Calculated properties

Crystal, Space group, Case, Functional, Remark, Total magnetic moment per atom [μB/atom], experimental value
AlB2-type CrB2, P6/mmm, -, r²SCAN+SOC, -, 0.67, -
trigonal VInSbF₆, "P3, trigonal", under biaxial strain of -1% in the (0001) plane, r²SCAN+rVV10, -, 0.33, -
B2 MnPd, Pm-3m, +2% biaxial strain in the (110) plane, DFT-HSE06, not the ground state, 2.43, -
cubic CuCoZnGa, "F4̄3m, cubic", -, AM05, -, 0.05, -
monoclinic ordered VPtS₃Te₀.₅Se₀.₅, "Cm, monoclinic", -, HSE06+D3(BJ), -, 0.17, -
cubic TaTiFe₄, "F4̄3m, cubic", -, AM05+SOC, -, 0.99, -
L12 CrNi₃, -, -, OFR2, -, 0.55, -
cubic Co₈N, "Fm3̄m, cubic", "+3% shear, axes [001] and [110]", DFT-r2SCAN, -, 1.51, -
tetragonal Sc₅Co₄Pt, "P4/mmm, tetragonal", -, DFT-r2SCAN, -, 0.13, -
CuZnSn2O6, R3, -, DFT-PBEsol, -, 0.10, -
barium monoferrite (BaFe2S4), I4/m, -, MS-PBEl, -, 0.00, -
rhombohedral Cd₂Fe₃Si, "R3̄m, rhombohedral", "(0001) plane strained biaxially by +2.4%, remaining dimensions unchanged", DFT-r2SCAN, -, 1.28, -
GdRbO2, R-3m, -, DFT-HSE06, -, 1.75, -
monoclinic CaMnTe₂O₈, "C2/m, monoclinic", -, DFT-r2SCAN, -, 0.25, -
tetragonal Li₂MnSnSe₄, "I4̄, tetragonal", under biaxial strain of -1.5% in the (001) plane, DFT-r2SCAN, -, 0.00, -
triclinic MoN₂F₄, "P1̄, triclinic", pressure: 1 GPa, PBEsol+SOC, -, 0.28, -
Fe3Cu4Ga, P4/mmm, on the lattice of Fe3Co4Ga, DFT-r2SCAN, -, 1.06, -
monoclinic MnPt₂Ni₂, "C2/m, monoclinic", -, DFT (LDA), not the ground state, 0.94, -
hexagonal Fe₃GaSi₂, "P6/mmm, hexagonal", -, r²SCAN+SOC, -, 0.00, -
gupeiite (Fe₃Si), -, -2.4% [110] uniaxial strain, DFT-r2SCAN, -, 1.69, "unstrained Fe3Si (D0_3 (AlFe3 type), Fm-3m): saturation moment per atom 1.21 μB (6.5 K)"
tetragonal Ba₂VO₄, "I4/mmm, tetragonal", "(100) plane strained biaxially by +3%, remaining dimensions unchanged", DFT-r2SCAN, -, 0.14, -
orthorhombic RhPtNi₂Cu₄, "Fmm2, orthorhombic", -, DFT (LDA), -, 0.14, -
trigonal ZrVSe₂Te₂, "P3m1, trigonal", -, DFT-HSE06, -, 0.22, -
rhombohedral CsErS₂, "R3̄m, rhombohedral", under biaxial strain of +1.2% in the (0001) plane, DFT-r2SCAN, -, 0.75, -